{"formula": "MoSSe", "case": "free-standing 2D crystal", "xc": "DFT (LDA)", "remark": "doubtful", "ionization potential [eV]": 5.52}